Calculated properties

1. 4H-SiC, carbon antisite on the silicon site complexed with carbon-site nitrogen (C<sub>Si</sub>–N<sub>C</sub>), 4H structure, net charge -1, Cs-symmetric geometry: r2SCAN meta-GGA mean distance from C to 3 C neighbours (for the defect's C) 1.608 Å, mean distance from N to 3 Si neighbours (for the defect's N) 1.770 Å, net spin moment 0 μB